{"formula": "NbScPb2O6", "sg": "No. 123", "xc": "r2SCAN", "ρ [g/cm^3]": 7.982, "average nearest-neighbour interatomic distance [Å]": 2.145, "lattice constant a [Å]": 4.062, "c-axis length [Å]": 8.171, "mean Pb-site bond distance (CN = 4) [Å]": 2.719}
{"formula": "AuAlOSe", "sg": "P4/nmm", "xc": "PBEsol", "ρ [g/cm^3]": 8.316, "average nearest-neighbour interatomic distance [Å]": 2.224, "lattice constant a [Å]": 3.697, "c-axis length [Å]": 9.317, "mean O-site bond distance (CN = 3) [Å]": 1.959}